Simulation summary

When V12RhAl3 [Pmmm] is calculated with DFT-r2SCAN, the density of states at the Fermi energy is 1.16 per eV per atom.
We ran DFT-r2SCAN on Sc3Ru2Si3 [Cmcm] and found that its density of states at the Fermi energy is 0.36 per eV per atom.
When LaNiGe2 [Cmmm] is calculated with DFT-r2SCAN, the density of states at the Fermi energy is 0.46 per eV per atom.
We ran DFT-r2SCAN on intermetallic CaIn2Ga [P4/mmm] and found that its density of states at the Fermi energy is 0.39 per eV per atom.
When intermetallic MgIrPdGa [F-43m] is calculated with DFT-r2SCAN, the density of states at the Fermi energy is 0.36 per eV per atom.
We ran DFT-r2SCAN on intermetallic URuSn [P-62m] and found that its density of states at the Fermi energy is 0.55 per eV per atom.
We ran DFT-r2SCAN on BaPt5Sn2 [Immm] and found that its density of states at the Fermi energy is 0.57 per eV per atom.
We ran DFT-r2SCAN on the yttrium aluminum germanide Y5Al2Ge [I4/mcm] and found that its density of states at the Fermi energy is 0.67 per eV per atom.
When Ca6Ag3Si5 [Cm] is calculated with DFT-r2SCAN, the density of states at the Fermi energy is 0.38 per eV per atom.
We ran DFT-r2SCAN on the barium ruthenium carbide BaRu2C2 [Fddd] and found that its density of states at the Fermi energy is 0.22 per eV per atom.
When intermetallic V2Mo5 [C2/m] is calculated with DFT-r2SCAN, the density of states at the Fermi energy is 0.52 per eV per atom.
We ran DFT-r2SCAN on Cu2 Se3 Si1 [Imm2] and found that its density of states at the Fermi energy is 0.054 per eV per atom.
We ran DFT-r2SCAN on the calcium iron nickel phosphide Ca2FeNi3P4 [P-4m2] and found that its density of states at the Fermi energy is 0.43 per eV per atom.
We ran DFT-r2SCAN on intermetallic Pd2AgBi [P4/mmm] and found that its density of states at the Fermi energy is 0.33 per eV per atom.
We ran DFT-r2SCAN on the cerium nickel germanide CeNi2Ge2 [I4/mmm] and found that its density of states at the Fermi energy is 0.98 per eV per atom.
We ran DFT-r2SCAN on the copper gold germanide Cu2Au3Ge [P4/mmm] and found that its density of states at the Fermi energy is 0.27 per eV per atom.
When Mg3HfPd12 [P4/mmm] is calculated with DFT-r2SCAN, the density of states at the Fermi energy is 0.82 per eV per atom.
We ran DFT-r2SCAN on Sc5Ge4 [C2/m] and found that its density of states at the Fermi energy is 0.39 per eV per atom.
We ran DFT-r2SCAN on LaY5P6 [C2/m] and found that its density of states at the Fermi energy is 0.067 per eV per atom.
We ran r2SCAN+U on the strontium lanthanum vanadium oxide Sr3LaV4O12 [I4/m] and found that its density of states at the Fermi energy is 0.078 per eV per atom.
We ran DFT-r2SCAN on the vanadium ruthenium carbide V2RuC [R-3m] and found that its density of states at the Fermi energy is 0.69 per eV per atom.
When SmFeSi [P4/nmm] is calculated with DFT-r2SCAN, the density of states at the Fermi energy is 0.68 per eV per atom.
We ran DFT-r2SCAN on intermetallic Ca2Au3Al [Fmmm] and found that its density of states at the Fermi energy is 0.54 per eV per atom.
When intermetallic VWMo14 [Cmmm] is calculated with DFT-r2SCAN, the density of states at the Fermi energy is 0.50 per eV per atom.